DFT results

When an In atom (bonded to 5 O; 3.86 Å from the defect) at interstitial H (charge +1; as a hydroxyl; nearest metals In at 2.6 Å, Zn at 2.7 Å, In at 2.7 Å, In at 2.7 Å and In at 2.8 Å) in non-crystalline In–Ga–Zn oxide with [In]:[Ga]:[Zn] = 2:1:2 is calculated with DFT-r2SCAN (remark: such values missed their lab check, which had only other elements; a learned potential made the glass), the quadrupole coupling C_Q of ¹¹⁵In is 164 MHz and the field-gradient asymmetry η is 0.39.

We ran rev-vdW-DF2 on HCHO* → HCO* + H* on the Si-terminated NiSi2(111) surface (remark: not checked against measurements) and found that its reaction energy (each species adsorbed separately) is 0.53 eV.

When N on Si's site with added H near the interface of HfO2/SiO2 on Si0.75Ge0.25(001) strained to Si (2.7 Å into the Si0.75Ge0.25 from interface 1, the upper (001) face of Si0.75Ge0.25 against SiO2) is calculated with DFT-r2SCAN (remark: one site in one model; not checked against measurements), the binding energy (positive if bound) relative to interstitial H 6.6 Å into the Si0.75Ge0.25 (Fermi level at the VBM of Si0.75Ge0.25) is 2.02 eV, the binding energy (positive if bound) relative to interstitial H 6.6 Å into the Si0.75Ge0.25 (Fermi level at mid-gap of Si0.75Ge0.25) is 2.30 eV and the binding energy (positive if bound) relative to interstitial H 6.6 Å into the Si0.75Ge0.25 (Fermi level at the CBM of Si0.75Ge0.25) is 1.80 eV.

When an O atom (bonded to Mo, and to Ru of the surface; one of 2 alike) of intact adsorbed MoO2Cl2 on clean Ru(0001) (coverage 0.99 per nm²) is calculated with PBEsol ΔSCF on r2SCAN+rVV10 geometries (remark: not checked against measurements; partly dissociated, with a bond stretched by over 18%; at best metastable, as a reacted form is lower), the core-level O 1s binding-energy shift (relative to O bonded to Mo in gaseous MoO2Cl2, after adding the adsorbate-free surface's work function) is -3.25 eV.

We ran PBE0-D3(BJ)//ωB97X-D3(BJ) on the gas-phase dissociative ionization e⁻ + Hf(CF3)(OMe)3 → Hf(CF3)(OMe)2 + OCH3⁺ (rearranged) + 2 e⁻ (remark: not checked against measurements) and found that its thermochemical threshold energy at 0 K is 12.61 eV.

We ran r2SCAN+rVV10 on rev-vdW-DF2 geometries on an ordered monolayer of the thiol C6H5F9S (R-SH → RS* + ½ H2, R = 1H,1H,2H,2H-perfluorohexyl) on clean Ag(111) (2.78 molecules per nm², 1 per cell) (remark: not checked against measurements; without the metal adatoms that real thiolates bind) and found that its reaction energy per molecule (from the uncoated surface and the gas, negative if favourable) is -1.40 eV.

We ran PBEsol ΔSCF on r2SCAN+rVV10 geometries on a C atom (in C5H14AlO; bonded to H, O and 2 C) of reacted AlMe2(OiPr) (turned into C5H14AlO (with H from the slab, on O)) on TiN(111) with a complete O monolayer at the would-be N positions and 1/3 ML of H bound to O (coverage 1.08 per nm²) (remark: its lab check passed, but had no case like this; an idealized termination; other products may be lower; the hole is probably overscreened in this small cell) and found that its core-level C 1s binding energy (from the Fermi level, calibrated to one measured line) is 287.85 eV.

We ran DFT-PBEsol on the band of the scissor of NH2 bonded to Si (5 modes per cell) at the reacting site before the step N-H* + Hf(NMe2)4 → N-Hf(NMe2)3* + HNMe2 on β-Si3N4(0001) with 6.0 NH2 and 6.0 NH per nm² (1.5 nm² cell) (remark: not checked against measurements) and found that its infrared intensity (per cell, field normal to the surface) is 150 km/mol.

When the Zn_Al defect in zinc-blende AlP (space group F-43m, #216) (charge -1, no free-carrier scattering, 1e20 defects/cm³, 300 K, relaxation-time approximation) is calculated with HSE06 (partly with r2SCAN force constants) + T-matrix and Boltzmann transport (remark: the same calculation in r2SCAN missed its lab check on dopants that give free carriers; the defect's scattering is probably a little low), the phonon frequency (below which 50% of the heat is carried) is 2.4 THz and the phonon mean free path (below which 50% of the heat is carried) is 140 nm.

When one Ni atom on free-standing monolayer 1H-WS2 with O in place of one S of the upper face is calculated with HSE06+rVV10 on r2SCAN+rVV10 geometries (remark: not checked against measurements), the barrier to pass through the sheet from where it lands (from above) is 4.06 eV and the barrier to pass through the sheet from where it lands (from below) is 4.57 eV.

We ran rev-vdW-DF2 on C in place of one Ni atom 0.1 Å below the Ni/Si-terminated NiSi(010) surface (axes b < a < c, C relaxes off the site) (remark: a host atom moved far off its site) and found that its height of C above the clean surface's top atoms is 0.27 Å, its displacement of C from the lattice site is 1.78 Å, its distance from C to the nearest Si is 1.85 Å, its distance from C to the nearest Ni is 2.11 Å, its Bader charge of C is -2.17 e and its largest displacement of a host atom is 1.45 Å.

We ran r2SCAN on r2SCAN+rVV10 geometries on the reaction Si-O + HF → Si-F + H-O of one molecule with one Si-O bond in organosilicate glass (SiCOH) with CH3/Si = 1/3 (Si30C10O55H30 model) (at one 1.63 Å bond picked for a low product, with the attacked Si bonded to 3 O and 1 C, and the leaving O to 2 Si at an angle of 151° to the bond) (remark: barely checked against measurements; the glass is a bond-switching model; probably about 0.2 eV too low, to judge by coupled cluster on molecules) and found that its transition-state energy (relative to the free gas and the empty glass) is 0.81 eV and its activation barrier (from the molecule's lowest state beside the bond) is 0.81 eV.